Computed values

At the SevenNet-0 (machine-learned potential) level, La4GeTeSe2 (I4/mmm) shows a Voigt–Reuss–Hill shear modulus of 18.40 GPa, a Young's modulus E in the Hill approximation of 50.03 GPa, a c11 of 123.6 GPa, a c12 of 24.03 GPa, a c13 of 26.41 GPa and a c33 of 133.0 GPa. At the PET-OMat-S (machine-learned potential) level, the Mn-Cu-Mg compound Mn3Cu2Mg3 (Immm) shows a Voigt–Reuss–Hill shear modulus of 35.04 GPa, a Young's modulus E in the Hill approximation of 88.45 GPa, a Poisson's ratio νH in the Hill approximation of 0.262, a polycrystalline P-wave velocity of 4.719 km/s, a S-wave velocity of the polycrystalline material of 2.679 km/s and a Debye temperature from elastic constants of 355.6 K. At the PET-MAD-S 1.6 (machine-learned potential) level, BeAg2GeS4 (I-42m) (on the lattice of BeAg2SnS4) shows a Voigt–Reuss–Hill shear modulus of 25.81 GPa, a Young's modulus E in the Hill approximation of 66.01 GPa, a c11 of 67.93 GPa, a c12 of 36.55 GPa, a c13 of 38.51 GPa and a c33 of 89.51 GPa. According to SevenNet-0 (machine-learned potential), the Hf-Zr-Co compound Hf3Zr2Co2 (C2/m) has a Voigt–Reuss–Hill shear modulus of 17.60 GPa, a Young's modulus E in the Hill approximation of 50.18 GPa, a Poisson's ratio νH in the Hill approximation of 0.426, a polycrystalline P-wave velocity of 3.605 km/s, a S-wave velocity of the polycrystalline material of 1.297 km/s and a Debye temperature from elastic constants of 164.5 K. At the MACE-MPA-0 (machine-learned potential) level, the sodium tantalum sulfide Na3TaS4 (I-42m) shows a Voigt–Reuss–Hill shear modulus of 7.05 GPa, a Young's modulus E in the Hill approximation of 19.08 GPa, a c11 of 28.70 GPa, a c12 of 17.80 GPa, a c13 of 18.06 GPa and a c33 of 29.42 GPa. According to r2SCAN meta-GGA, BiInCl6 (R-3) has a Voigt–Reuss–Hill shear modulus of 15.60 GPa, a Young's modulus E in the Hill approximation of 38.88 GPa, a c11 of 42.38 GPa, a c12 of 10.41 GPa and a c13 of 19.80 GPa. According to MACE-MPA-0 (machine-learned potential), the uranium palladium germanide UPd2Ge2 (I4/mmm) has a Voigt–Reuss–Hill shear modulus of 40.03 GPa, a Young's modulus E in the Hill approximation of 108.1 GPa, a Poisson's ratio νH in the Hill approximation of 0.351, a polycrystalline P-wave velocity of 4.024 km/s, a S-wave velocity of the polycrystalline material of 1.929 km/s and a Debye temperature from elastic constants of 244.6 K. At the PET-OMat-S (machine-learned potential) level, Sc2TiIn (P4/mmm) (on the lattice of Sc2ZrIn) shows a Voigt–Reuss–Hill shear modulus of 27.68 GPa, a Young's modulus E in the Hill approximation of 70.86 GPa, a c11 of 96.23 GPa, a c12 of 17.86 GPa, a c13 of 49.14 GPa and a c33 of 59.18 GPa.